r2SCAN+rVV10 gives trigonal Sc2In4O9 in P-3c1 a ΔE_f of -2.54 eV/atom. DFT (r2SCAN) gives the tetragonal V4MoMn(110) surface in P4/mmm a surface energy per unit area of 2.47 J m-2. DFT (r2SCAN) predicts that orthorhombic V5Cr in Cmmm has a bulk modulus K of 157 GPa. DFT (r2SCAN) gives tetragonal CsNa2AsO4 in I-42m a bulk modulus K of 46 GPa.